{"formula": "NpO2(SO4)", "sg": "P21/c", "xc": "r2SCAN shifted to the HSE06 gap", "photon energy hν at the 1 per micron onset of direct absorption [eV]": 3.43, "computed onset–gap separation (E_onset − E_gap) [eV]": 0.03, "photon energy hν at the 10 per micron onset of direct absorption [eV]": 4.22, "α_direct at λ = 589 nm [per μm]": 0.00, "ideal PCE at 0.5 μm absorber thickness (direct transitions only) [%]": 0.9}
{"formula": "C₁₀H₂₀N₄O₃", "sg": "No. 2", "xc": "r2SCAN+rVV10", "n-type DOS effective mass [mₑ]": 1.2, "conduction band effective density of states N_c at 300 K [cm^-3]": 3.3e+19, "energy separation to the next conduction band [eV]": 0.27, "effective mass of a hole (m*_h) [mₑ]": 8.7, "hole DOS effective mass [mₑ]": 7.7, "effective DOS N_v (T = 300 K) [cm^-3]": 5.3e+20}
{"formula": "SnSc₄Te₄", "sg": "No. 12", "case": "Sn-119 Mossbauer data", "xc": "r2SCAN+rVV10", "isomer shift at Sn nuclei (CaSnO₃ or SnO₂ standard) [mm/s]": 1.92, "Sn Mössbauer ΔE_Q [mm/s]": -0.21, "EFG tensor eigenvalue V_zz for Sn [×10²¹ V/m²]": 2.56, "EFG asymmetry parameter η at the Sn site": 0.08}
{"formula": "ZrY₄N₅", "sg": "No. 87", "xc": "r²SCAN", "wavelength of the reflectance dip [nm]": 710, "reflectance R(λ_dip) [%]": 2}
{"formula": "NaCaBiF6", "sg": "P3", "xc": "r²SCAN", "formation energy relative to the convex hull [meV per atom]": 0.0, "cohesive energy (E_coh) [eV/atom]": 4.45, "crystallographic density D_x [g/cm³]": 5.56, "heat of formation with spin-orbit effects included [eV/atom]": -3.191}
{"formula": "PtPS", "sg": "No. 198", "xc": "r²SCAN", "average QTAIM atomic volume of Pt [Å³]": 17.9, "average QTAIM atomic volume of P [Å³]": 14.0, "average QTAIM atomic volume of S [Å³]": 17.9}
{"formula": "PdRhSr₆", "sg": "No. 38", "xc": "r2SCAN+rVV10", "hyperbolic bandwidth [eV]": 0.00, "average interband ε₂ between 800 and 2500 nm": 29}
{"formula": "NpCdF₆", "sg": "No. 225", "xc": "r2SCAN+U", "minimum neptunium–fluorine bond distance d_min [Å]": 2.17, "minimum cadmium–fluorine bond distance d_min [Å]": 2.22}